{"formula": "Mo2Ru3Ni", "sg": "Cm", "xc": "GGA-PBEsol", "near-Fermi-level density of states (DOS, window half-width ≈ 0.4 eV) [states/eV per atom]": 1.004}
{"formula": "C2InSc4Sn", "sg": "P-6m2", "case": "tantalum-for-scandium substitution (TaSc) (site 1 of 2), sublattice concentration 1/16", "xc": "r2SCAN+D3(BJ)-ATM+SOC", "near-Fermi-level density of states (DOS, window half-width ≈ 0.4 eV) [states/eV per atom]": 0.391}
{"formula": "Se8TaW3", "sg": "P-6m2", "case": "antimony-for-tungsten substitution (SbW) (site 2 of 2), sublattice concentration 1/9", "xc": "rev-vdW-DF2", "near-Fermi-level density of states (DOS, window half-width ≈ 0.4 eV) [states/eV per atom]": 0.313}
{"formula": "HfTi2N3", "sg": "P4/nmm", "case": "C substituting for N (next to 6 Ti), 1 in 24", "xc": "r2SCAN+rVV10", "near-Fermi-level density of states (DOS, window half-width ≈ 0.4 eV) [states/eV per atom]": 0.367}
{"formula": "IrNi3Se8", "case": "neutral selenium monovacancy (VSe) (next to 3 Ni) in a sheet, 36 atoms per supercell", "xc": "r²SCAN", "near-Fermi-level density of states (DOS, window half-width ≈ 0.4 eV) [states/eV per atom]": 0.484}
{"formula": "Ga5HfRu", "sg": "P4/mmm", "case": "neutral carbon interstitial (C_i), 28 atoms per supercell", "xc": "mBEEF", "near-Fermi-level density of states (DOS, window half-width ≈ 0.4 eV) [states/eV per atom]": 0.346}
{"formula": "AlZn", "sg": "P4/nmm", "xc": "AM05", "remark": "doubtful", "near-Fermi-level density of states (DOS, window half-width ≈ 0.4 eV) [states/eV per atom]": 0.341}
{"formula": "Cu2Mg", "sg": "P6_3/mmc", "case": "silver-for-magnesium substitution (AgMg), sublattice concentration 1/12", "xc": "HSE", "near-Fermi-level density of states (DOS, window half-width ≈ 0.4 eV) [states/eV per atom]": 0.289}
{"formula": "D019 Co3Mo", "case": "tungsten-for-cobalt substitution (WCo), sublattice concentration 1/18", "xc": "GGA-PBEsol", "near-Fermi-level density of states (DOS, window half-width ≈ 0.4 eV) [states/eV per atom]": 1.038, "net spin magnetisation per cell [Bohr magnetons]": 0.000, "largest atomic spin magnetic moment [Bohr magnetons]": 0.000}
{"formula": "Sc13Si14W", "sg": "C2", "xc": "HSE12s", "near-Fermi-level density of states (DOS, window half-width ≈ 0.4 eV) [states/eV per atom]": 0.404}
{"formula": "indium bismuthide (InBi)", "sg": "P-6m2", "case": "tin-for-indium substitution (SnIn), sublattice concentration 1/18", "xc": "r2SCAN+SOC", "remark": "doubtful: the cells may differ in a second way, such as a distortion that only some of them made, so their differences needn't come from the stated change", "near-Fermi-level density of states (DOS, window half-width ≈ 0.4 eV) [states/eV per atom]": 0.498}
{"formula": "Ti2RuAl3", "sg": "P63/mmc", "xc": "HSE", "near-Fermi-level density of states (DOS, window half-width ≈ 0.4 eV) [states/eV per atom]": 0.586}
{"formula": "RuTiV2", "sg": "F-43m", "case": "neutral antisite vanadium on the ruthenium sublattice, 32 atoms per supercell", "xc": "LAK", "near-Fermi-level density of states (DOS, window half-width ≈ 0.4 eV) [states/eV per atom]": 1.167}
{"formula": "barium chromate(V) (Ba3Cr2O8)", "sg": "R-3m", "xc": "r2SCAN+rVV10", "remark": "doubtful: the cells may differ in a second way, such as a distortion that only some of them made, so their differences needn't come from the stated change", "near-Fermi-level density of states (DOS, window half-width ≈ 0.4 eV) [states/eV per atom]": 0.397}
{"formula": "Te8Ti3V", "sg": "R-3m", "xc": "vdW-DF-cx", "near-Fermi-level density of states (DOS, window half-width ≈ 0.4 eV) [states/eV per atom]": 0.599, "spin polarization near E_F [%]": 25.88, "largest atomic spin magnetic moment [Bohr magnetons]": 1.519}
{"formula": "Ga2Ni4Sr", "sg": "I4/mcm", "xc": "HSE", "near-Fermi-level density of states (DOS, window half-width ≈ 0.4 eV) [states/eV per atom]": 0.479}
{"formula": "Nb6MnAl", "sg": "Pm-3", "case": "Co substituting for Mn, 1 in 4", "xc": "SOGGA", "near-Fermi-level density of states (DOS, window half-width ≈ 0.4 eV) [states/eV per atom]": 0.801}
{"formula": "AlLa9Sn2", "sg": "P4/mmm", "case": "bismuth-for-tin substitution (BiSn), sublattice concentration 1/4", "xc": "r2SCAN+D3(BJ)-ATM", "near-Fermi-level density of states (DOS, window half-width ≈ 0.4 eV) [states/eV per atom]": 1.148}
{"formula": "CHf5N7Nb3", "sg": "Pm", "case": "neutral niobium monovacancy (VNb) (site 3 of 3), 32 atoms per supercell", "xc": "r²SCAN", "near-Fermi-level density of states (DOS, window half-width ≈ 0.4 eV) [states/eV per atom]": 0.276}
{"formula": "Ag2In", "sg": "P-6m2", "case": "neutral indium monovacancy (VIn) (site 3 of 3), 48 atoms per supercell", "xc": "HSE", "remark": "doubtful", "near-Fermi-level density of states (DOS, window half-width ≈ 0.4 eV) [states/eV per atom]": 0.216}
{"formula": "AlHfPt", "sg": "P-62m", "xc": "LDA (VWN)", "remark": "doubtful: the cells may differ in a second way, such as a distortion that only some of them made, so their differences needn't come from the stated change", "near-Fermi-level density of states (DOS, window half-width ≈ 0.4 eV) [states/eV per atom]": 0.368}
{"formula": "B2FeMn2", "sg": "P4/mbm", "xc": "TM", "near-Fermi-level density of states (DOS, window half-width ≈ 0.4 eV) [states/eV per atom]": 0.672, "spin polarization near E_F [%]": 24.78, "largest atomic spin magnetic moment [Bohr magnetons]": 1.839}
{"formula": "AlNi2O4", "sg": "I4_1/amd", "case": "neutral boron interstitial (B_i), 28 atoms per supercell", "xc": "WC", "near-Fermi-level density of states (DOS, window half-width ≈ 0.4 eV) [states/eV per atom]": 0.440, "spin polarization near E_F [%]": -9.09, "net spin magnetisation per cell [Bohr magnetons]": 15.61, "largest atomic spin magnetic moment [Bohr magnetons]": 1.548}
{"formula": "AgBiPd6", "sg": "P4/mmm", "case": "neutral silver interstitial (Ag_i), 32 atoms per supercell", "xc": "r²SCAN", "near-Fermi-level density of states (DOS, window half-width ≈ 0.4 eV) [states/eV per atom]": 0.616}